{"compound": "MgCdSSe", "space_group": "Pm", "method": "HSE06", "average volume per atom [Å3/atom]": 26}
{"compound": "Ag7Al3", "space_group": "Pmm2, no. 25", "method": "EAM (force field)", "average volume per atom [Å3/atom]": 17}
{"compound": "Zr2MoGe2", "space_group": "P4/mbm, no. 127", "method": "r²SCAN", "average volume per atom [Å3/atom]": 18}
{"compound": "TlCdAsBr6", "space_group": "P312", "method": "HSE06", "average volume per atom [Å3/atom]": 35}
{"compound": "Rb2GeCl3Br", "space_group": "Fmm2, no. 42", "method": "PBEsol", "average volume per atom [Å3/atom]": 32}
{"compound": "Ca2Ru4B2Sn3Si", "space_group": "I4mm", "method": "r²SCAN", "average volume per atom [Å3/atom]": 18}
{"compound": "LiSr4Ta3O12", "space_group": "Im-3m, no. 229", "method": "r²SCAN", "average volume per atom [Å3/atom]": 13}
{"compound": "double perovskite Sr2IrCuO6", "method": "r²SCAN", "remark": "not the ground state", "average volume per atom [Å3/atom]": 12}